{"compound": "Pr2Lu4O9", "space_group": "C2/m", "method": "PBE", "ρ_calc [g cm⁻³]": 8.70, "formation energy ΔEcp relative to the most competing phases [meV/atom]": 50}